Simulation summary

CuIrTa2 in I4/mmm, No. 139 by DFT (r2SCAN) => single-crystal elastic constant C13 194.8 GPa, single-crystal elastic constant C33 374.1 GPa, single-crystal elastic constant C44 123.9 GPa, directionally averaged bare plasma frequency 5.659 eV, ωp (basal plane) 5.620 eV, c-axis unscreened plasma energy 5.735 eV
Sn2AgPd in P-3m1, No. 164 by DFT (r2SCAN) => single-crystal elastic constant C13 62.68 GPa, single-crystal elastic constant C33 135.5 GPa, single-crystal elastic constant C44 43.07 GPa, directionally averaged bare plasma frequency 7.020 eV, ωp (basal plane) 7.556 eV, c-axis unscreened plasma energy 5.802 eV
Mo2CAl in P-6m2 by DFT (r2SCAN) => single-crystal elastic constant C13 123.3 GPa, single-crystal elastic constant C33 409.4 GPa, single-crystal elastic constant C44 167.1 GPa, directionally averaged bare plasma frequency 4.379 eV, ωp (basal plane) 5.075 eV, c-axis unscreened plasma energy 2.453 eV
Al2ScYN4 in R-3m, No. 166 by DFT (PBEsol) => single-crystal elastic constant C13 96.68 GPa, single-crystal elastic constant C33 463.4 GPa, single-crystal elastic constant C44 123.0 GPa, ν_VRH 0.251, vL (polycrystal) 8.928 km s⁻¹, S-wave velocity of the polycrystalline material 5.151 km s⁻¹
hexagonal Li3P in P63/mmc by DFT (PBEsol) => single-crystal elastic constant C13 3.63 GPa, single-crystal elastic constant C33 106.3 GPa, single-crystal elastic constant C44 25.55 GPa, ν_VRH 0.164, vL (polycrystal) 7.673 km s⁻¹, S-wave velocity of the polycrystalline material 4.865 km s⁻¹
AlCuIr in P3m1, No. 156 by DFT (r2SCAN) => single-crystal elastic constant C13 115.3 GPa, single-crystal elastic constant C33 355.2 GPa, single-crystal elastic constant C44 60.34 GPa, directionally averaged bare plasma frequency 5.701 eV, ωp (basal plane) 5.991 eV, c-axis unscreened plasma energy 5.070 eV
hcp Mg by DFT (PBEsol) => single-crystal elastic constant C13 23.19 GPa, single-crystal elastic constant C33 71.31 GPa, single-crystal elastic constant C44 19.92 GPa, ν_VRH 0.281, vL (polycrystal) 5.979 km s⁻¹, S-wave velocity of the polycrystalline material 3.297 km s⁻¹ [experiment: C13 = 21.7 GPa (hexagonal, single crystal, 293 K, ultrasonic), C33 = 62 GPa (hexagonal, single crystal), C44 = 16.6 GPa (hexagonal, single crystal, 293 K, isothermal), Poisson's ratio = 0.29 (hcp, polycrystal), longitudinal speed of sound = 5700 m/s (hcp, 293 K), transverse speed of sound = 3.05 km/s (drawn, annealed)]
ZnBeS2 in P3m1, No. 156, +1% uniaxial strain along [0001] by DFT (PBEsol) => single-crystal elastic constant C13 42.73 GPa, single-crystal elastic constant C33 188.1 GPa, single-crystal elastic constant C44 37.94 GPa, E_strained − E_unstrained 0.789 meV/atom, uniaxial tensile stress (negative in compression) 1.713 GPa, ν_VRH 0.273